Calculated properties

crystal; symmetry; method; bulk modulus B_0 [GPa]
ordered KLiMg0.5Zn0.5Te2; Cm; PET-OMat-S+D3(BJ) (machine-learned potential); 25